{"formula": "Hg₂CuBS₄", "sg": "#82", "case": "(100) facet, 13.6 Å thick film", "xc": "r2SCAN+rVV10", "calculated band gap [eV]": 0.57}